With DFT (r2SCAN), we obtain for Cr₂Ir₃Ti in Cmmm a maximum atomic magnetic moment μ_max of 2.67 Bohr magnetons, a saturation magnetization of 0.00 T, an absolute DOS spin polarization at E_F of 0.00 % and an E(lowest non-FM order) − E(FM) of -139 meV per magnetic atom.

Calculations on CoCs₃Fe₃O₈ in P1 with r2SCAN+U yield a maximum atomic magnetic moment μ_max of 3.65 Bohr magnetons, a saturation magnetization of 0.00 T and an E(lowest non-FM order) − E(FM) of -478 meV per magnetic atom.